Calculated properties

According to DFT-PBEsol, wz-AlN:Mg,Hf with 16.7% Mg and 16.7% Hf as percentages of all cation sites (zero pressure, one Al₃₂Mg₈Hf₈N₄₈ SQS, single-domain state) (remark: the same calculation in r2SCAN+rVV10 missed its lab check) has a piezoelectric constant d33 of 20.0 pm/V, a piezoelectric constant d31 of -7.2 pm/V, a piezoelectric constant d15 of -3.3 pm/V and a piezoelectric constant d33,f of a clamped film (along c) of 11.72 pm/V.

At the DFT (LDA) level, wurtzite Zn0.67Mg0.33O with Ca on 4.17% of the cation sites (stress-free, one quasi-random Zn30Mg16Ca2O48 cell, single domain) (remark: the same calculation in r2SCAN+rVV10 missed its lab check) shows a piezoelectric constant d33 of 18.5 pm/V, a piezoelectric constant d31 of -8.3 pm/V, a piezoelectric constant d15 of -11.7 pm/V and a piezoelectric constant d33,f of a clamped film (along c) of 8.37 pm/V.

At the DFT (LDA) level, w-Zn₀.₆₇Mg₀.₃₃O with 4.17% S on the anion sublattice (zero pressure, one Zn₃₂Mg₁₆O₄₆S₂ SQS, single-domain state) (remark: the same calculation in r2SCAN+rVV10 missed its lab check) shows a piezoelectric constant d33 of 15.0 pm/V, a piezoelectric constant d31 of -7.0 pm/V, a piezoelectric constant d15 of -11.6 pm/V and a piezoelectric constant d33,f of a clamped film (along c) of 7.33 pm/V.

According to DFT-HSE06, wurtzite AlN co-doped with 12.5% Mg and 12.5% Zr on the cation sublattice, with the dopants filling adjacent basal planes one after another (σ = 0, Al₃₆Mg₆Zr₆N₄₈ supercell, monodomain) (remark: the same calculation in r2SCAN+rVV10 missed its lab check) has a piezoelectric constant d33 of 6.2 pm/V, a piezoelectric constant d31 of -2.6 pm/V, a piezoelectric constant d15 of -6.1 pm/V and a piezoelectric constant d33,f of a clamped film (along c) of 4.28 pm/V.

At the DFT-HSE06 level, Al- and F-doped o-HfO₂ (Pca2₁), Al on 3.12% of cation sites and F on 1.56% of anion sites (cell and ions relaxed to zero stress, single Hf₃₁AlO₆₃F SQS cell, single-domain state, 1 along the long axis, 3 along P measured from the fluorite phase) (remark: not checked against measurements) shows a piezoelectric constant d33 of -1.6 pm/V, a piezoelectric constant d31 of -5.3 pm/V, a piezoelectric constant d32 of -1.4 pm/V, a piezoelectric constant d15 of -5.1 pm/V, a piezoelectric constant d24 of 5.1 pm/V and a piezoelectric constant d33,f of a clamped film (along c) of -3.28 pm/V.

According to DFT-PBEsol, polar orthorhombic (Pca21) HfO2 with In on 18.8% of the cation sites and compensating vacancies on 4.69% of the O sites (stress-free, one quasi-random Hf26In6O61 cell, single domain, axis 1 the long one and 3 along the polarization as counted from fluorite) (remark: not checked against measurements; functionals disagree widely) has a piezoelectric constant d33 of 1.0 pm/V and a piezoelectric constant d33,f of a clamped film (along c) of 0.49 pm/V.

According to DFT-r2SCAN, Pca2_1 HfO₂:(La,Si) with 6.25% La and 3.12% Si on the cation sublattice and 1.56% charge-compensating V_O on the O sublattice (cell and ions relaxed to zero stress, single Hf₂₉La₂SiO₆₃ SQS cell, single-domain state, 1 along the long axis, 3 along P measured from the fluorite phase) (remark: not checked against measurements; a more distorted form of the stress-free polar phase is lower) has a piezoelectric constant d33 of -1.4 pm/V, a piezoelectric constant d31 of -4.0 pm/V, a piezoelectric constant d32 of -1.4 pm/V, a piezoelectric constant d15 of -2.6 pm/V, a piezoelectric constant d24 of 8.5 pm/V and a piezoelectric constant d33,f of a clamped film (along c) of -3.12 pm/V.

According to DFT (LDA), Sn-doped polar orthorhombic ZrO₂ (Pca2₁) with Sn on 12.5% of cation sites (cell and ions relaxed to zero stress, single Zr₂₈Sn₄O₆₄ SQS cell, single-domain state, 1 along the long axis, 3 along P measured from the fluorite phase) (remark: not checked against measurements) has a piezoelectric constant d33 of -4.4 pm/V, a piezoelectric constant d31 of -4.1 pm/V, a piezoelectric constant d32 of -2.2 pm/V, a piezoelectric constant d15 of -3.4 pm/V, a piezoelectric constant d24 of 6.7 pm/V and a piezoelectric constant d33,f of a clamped film (along c) of -6.26 pm/V.

At the r2SCAN+rVV10 level, Pca2₁ Hf₀.₅Zr₀.₅O₂ with 18.8% Sc on cation sites, compensated by vacancies on 4.69% of O sites (cell and ions relaxed to zero stress, single Hf₁₃Zr₁₃Sc₆O₆₁ SQS cell, single-domain state, 1 along the long axis, 3 along P measured from the fluorite phase) (remark: not checked against measurements; the polar phase is strongly distorted; a more distorted form of the stress-free polar phase is lower; uncertain, as one strain is very soft; functionals disagree widely) shows a piezoelectric constant d33 of 0.3 pm/V.

According to DFT (LDA), polar orthorhombic (Pca21) ZrO2 with Al on 6.25% of the cation sites, Ce on 3.12% of the cation sites and compensating vacancies on 1.56% of the O sites (stress-free, one quasi-random Zr29Al2CeO63 cell, single domain, axis 1 the long one and 3 along the polarization as counted from fluorite) (remark: not checked against measurements) has a piezoelectric constant d33 of -4.7 pm/V, a piezoelectric constant d31 of 0.9 pm/V, a piezoelectric constant d32 of -3.6 pm/V, a piezoelectric constant d15 of -1.3 pm/V, a piezoelectric constant d24 of 11.6 pm/V and a piezoelectric constant d33,f of a clamped film (along c) of -5.57 pm/V.

According to DFT-r2SCAN, polar orthorhombic (Pca21) HfO2 with Te on 3.12% of the cation sites (stress-free, one quasi-random Hf31TeO64 cell, single domain, axis 1 the long one and 3 along the polarization as counted from fluorite) (remark: not checked against measurements) has a piezoelectric constant d33 of -1.2 pm/V, a piezoelectric constant d31 of -3.9 pm/V, a piezoelectric constant d32 of -1.5 pm/V, a piezoelectric constant d15 of -3.2 pm/V, a piezoelectric constant d24 of 6.4 pm/V and a piezoelectric constant d33,f of a clamped film (along c) of -2.80 pm/V.

At the r2SCAN+rVV10 level, Pca2₁ ZrO₂ with 3.12% Mg on cation sites, compensated by vacancies on 1.56% of O sites (cell and ions relaxed to zero stress, single Zr₃₁MgO₆₃ SQS cell, single-domain state, 1 along the long axis, 3 along P measured from the fluorite phase) (remark: not checked against measurements) shows a piezoelectric constant d33 of -2.2 pm/V, a piezoelectric constant d31 of -2.2 pm/V, a piezoelectric constant d32 of -3.4 pm/V, a piezoelectric constant d15 of -3.0 pm/V, a piezoelectric constant d24 of 8.8 pm/V and a piezoelectric constant d33,f of a clamped film (along c) of -3.95 pm/V.